Simulation summary

With r2SCAN, we obtain for Ti4FeS8 (C2/m) a lattice parameter a of 11.10 Å, a b of 6.803 Å, a cell parameter along the c axis of 8.023 Å, a density of 3.786 g/cm^3, a mean nearest-neighbour (NN) spacing of 2.350 Å and a cell angle beta (conventional cell) of 133.1 deg. Experimentally, unstrained AlN (P63mc) has a density of 3.3 g/cm³ (ceramic, AlN > 97%). Experimentally, unstrained AlN (wurtzite, P63mc) has a = 3.11, c = 4.98 Å (298 K, ultrafine powder, X-ray diffraction). With PBEsol, we obtain for wurtzite AlN (P6_3mc) (-1% uniaxial strain along [0001]) a lattice parameter a of 3.122 Å, a cell parameter along the c axis of 4.939 Å, a density of 3.266 g/cm^3, a mean nearest-neighbour (NN) spacing of 1.891 Å, a shortest N nearest-neighbour distance of 1.891 Å and a longest N bond length in the first coordination shell of 1.898 Å. With PBE, we obtain for Hf2SiN4 (I-42d) (+1.2% biaxial strain in the (001) plane) a lattice parameter a of 7.346 Å, a cell parameter along the c axis of 6.554 Å, a density of 8.283 g/cm^3, a mean nearest-neighbour (NN) spacing of 1.850 Å, a shortest Si nearest-neighbour distance of 1.759 Å and a longest Si bond length in the first coordination shell of 1.759 Å. Calculations on CoPtNi (I4mm) with PBE yield a lattice parameter a of 2.663 Å, a cell parameter along the c axis of 10.71 Å, a density of 13.67 g/cm^3 and a mean nearest-neighbour (NN) spacing of 2.531 Å. Calculations on Na2Bi2S3Se (Imm2) (-1.6% uniaxial strain along [001]) with PBE yield a lattice parameter a of 5.736 Å, a b of 5.803 Å, a cell parameter along the c axis of 11.76 Å, a density of 5.424 g/cm^3, a mean nearest-neighbour (NN) spacing of 2.830 Å and a shortest S nearest-neighbour distance of 2.786 Å. Calculations on TiWO5 (Pmn21) with r2SCAN yield a lattice parameter a of 3.775 Å, a b of 3.895 Å, a cell parameter along the c axis of 12.53 Å, a density of 5.619 g/cm^3, a mean nearest-neighbour (NN) spacing of 1.795 Å and a shortest Ti nearest-neighbour distance of 1.684 Å. Experiment gives PtSe2 (P-3m1) at ambient pressure a density of 9.53 g/cm³. Experiment gives PtSe2 (trigonal, C6, P-3m1) at ambient pressure a = 3.724, c = 5.062 Å. With PBE+D3(BJ), we obtain for CdI2-type PtSe2 (at 1.5 GPa) a lattice parameter a of 3.762 Å, a cell parameter along the c axis of 4.726 Å, a density of 10.12 g/cm^3, a mean nearest-neighbour (NN) spacing of 2.520 Å, a shortest Pt nearest-neighbour distance of 2.520 Å and a longest Pt bond length in the first coordination shell of 2.520 Å. With PBEsol, we obtain for CsLaCl4 (R-3m) a lattice parameter a of 5.025 Å, a cell parameter along the c axis of 26.79 Å, a density of 3.517 g/cm^3, a mean nearest-neighbour (NN) spacing of 2.922 Å, a shortest Cs nearest-neighbour distance of 3.379 Å and a longest Cs bond length in the first coordination shell of 3.795 Å.